DFT results

PBE+D3 run on GaCuO₂ (P3m1), at 2 GPa finished: net magnetic moment = 0.03 μB/atom